Computed values

Q: What does r²SCAN give for TiVW4 (space group C2/m, monoclinic)?
A: The electric field gradient (EFG) V_zz at titanium nuclei is 0.52 ×10²¹ V/m², the titanium electric field gradient (EFG) asymmetry parameter is 0.86, the unsigned quadrupole coupling constant (QCC) of Ti is 3.13 MHz, the frequency of the uppermost Ti NQR line is 0.618 MHz, the electric field gradient (EFG) V_zz at vanadium nuclei is 1.51 ×10²¹ V/m² and the vanadium electric field gradient (EFG) asymmetry parameter is 0.17.

Q: What does r2SCAN shifted to the HSE06 gap give for YScO2Se (space group P21/m, monoclinic)?
A: The index of refraction at 589 nm approximately perpendicular to the bc-plane is 2.30, the index of refraction for b-polarized light (589 nm) is 2.34 and the principal index of refraction at λ = 589 nm with vibration direction 5° from c is 2.47.

Q: What does r²SCAN give for Y2PdZn5 (space group Cmcm, orthorhombic)?
A: The color coordinate L* is 86, the CIELAB a* (+ red, − green) is -1, the colour coordinate b* is 16 and the C* (CIELAB color) is 16.

Q: What does r²SCAN give for Y12Ru6Bi (space group Im-3, cubic)?
A: The number of electrons in occupied 4d states per Y atom is 2.0, the DOS-weighted average of E − E_F over occupied Y 4d states is -1.56 eV, the number of electrons in occupied 4d states per Ru atom is 7.5, the DOS-weighted average of E − E_F over occupied Ru 4d states is -2.00 eV, the number of electrons in occupied 6s states per Bi atom is 1.7 and the DOS-weighted average of E − E_F over occupied Bi 6s states is -11.23 eV.

Q: What does r²SCAN give for Zr2Ni3Ge (space group P63/mmc, hexagonal)?
A: The σ_abs/V for a small spherical nanoparticle in water at λ = 400–700 nm is 13 μm²/μm³ and the σ_abs/V for a small spherical nanoparticle in water at λ = 700–1350 nm is 4.3 μm²/μm³.

Task: estimate the r²SCAN result for ordered Hf0.75Ti0.25P (space group P3m1, trigonal).
Answer: number of electrons in occupied 5d states per Hf atom 3.1, number of electrons in occupied 3d states per Ti atom 3.0, DOS-weighted average of E − E_F over occupied Ti 3d states -2.69 eV, number of electrons in occupied 3p states per P atom 3.8 and DOS-weighted average of E − E_F over occupied P 3p states -4.13 eV

Q: What does r2SCAN + SOC give for C21H15FO (space group C2, monoclinic)?
A: The spin splitting of the valence band is 0.00 meV and the conduction-band spin splitting is 0.00 meV.

Q: What does r²SCAN give for CrAu12Zn3 (space group P4/mmm)?
A: The mean Bader basin volume V_Bader of Cr is 11.4 Å^3, the mean Bader basin volume V_Bader of Au is 18.5 Å^3 and the mean Bader basin volume V_Bader of Zn is 11.6 Å^3.